Simulation summary

Formula; Symmetry; Theory; Remark; Result
tetragonal Ga2InZn; P4/mmm; r2SCAN; -; "quadrupole coupling size (In) 103 MHz; highest NQR line (In) 17.2 MHz; field gradient Vzz (Ga) 0.06 ×10²¹ V/m²; field gradient's asymmetry (Ga) 0.00; quadrupole coupling size (Ga) 0.244 MHz; highest NQR line (Ga) 0.122 MHz"
ZrPd6Cu; P4/mmm; r2SCAN; metallic, and in good metals electrons carry most of the heat; "bulk over shear modulus 3.30; longitudinal sound speed 4.80 km/s; transverse sound speed 2.23 km/s; mean sound speed 2.51 km/s; Debye temperature 302 K; minimum lattice thermal conductivity 0.84 W/(m K)"
orthorhombic Cu2La2Si; Cmmm; r2SCAN; -; "electrons per atom (filled shells, Si 3p) 3.0; band centre from the Fermi level (filled shells, Si 3p) -1.83 eV"
triclinic Bi4Ir2O11; P-1; r2SCAN; -; volume 13.9 Å³ per atom